First-principles data

[AM05] rhombohedral MnNiTe2 [R-3m, no. 166] (remark: doubtful: it includes the strain energy of another functional's geometry): formation energy = 0.2 eV per atom
[vdW-DF2] cubic PbSe4Sn3 [Pm-3m, no. 221]: formation energy = -0.6 eV per atom
[WC] orthorhombic CN2Ta3 [Amm2, no. 38] (remark: doubtful: it includes the strain energy of another functional's geometry): formation energy = -1.2 eV per atom
[DFT-PBEsol] K4TiO4 [P-1]: formation energy = -2.1 eV per atom
[SCAN] monoclinic As8MoNbTaW [Cm, no. 8] (remark: doubtful: it includes the strain energy of another functional's geometry): formation energy = -0.3 eV per atom
[DFT-PBEsol] monoclinic O8Si3Sn [C2, no. 5]: formation energy = -2.5 eV per atom
[r²SCAN+D3(BJ)] monoclinic Se10Sn3TiZr [Cm, no. 8]: formation energy = -0.8 eV per atom
[DFT-r2SCAN] monoclinic Al2N7Sc5 [C2/m, no. 12]: formation energy = -1.9 eV per atom
[AM05] KRbY2Cd2As4 [Cm] (remark: doubtful: it includes the strain energy of another functional's geometry): formation energy = -0.7 eV per atom
[DFT-PBE] AlIn3AsSb3 [R3m] (remark: doubtful: it includes the strain energy of another functional's geometry): formation energy = -0.1 eV per atom
[PET-OMat-S+D3(BJ) (machine-learned potential)] Sb2Se3, nanosheet: formation energy = -0.1 eV per atom
[DFT-PBE] BaCu [P63/mmc]: formation energy = -0.1 eV per atom
[r²SCAN+rVV10] orthorhombic AlGa2Rh3Th3 [Amm2, no. 38] (remark: doubtful: it includes the strain energy of another functional's geometry): formation energy = -1.0 eV per atom
[PBE+D3(BJ)] trigonal SSeTi [P3m1, no. 156]: formation energy = -1.3 eV per atom
[PET-MAD-S 1.6 (machine-learned potential)] monoclinic Ge3Pb3Se6Sn2Te2 [Cm, no. 8] (remark: doubtful: it includes the strain energy of another functional's geometry): formation energy = -0.3 eV per atom
[DFT-PBEsol] tetragonal CNa [I41/acd, no. 142]: formation energy = 0.3 eV per atom; vs experimental value: formation enthalpy 4.1 kcal/mol for Na2C2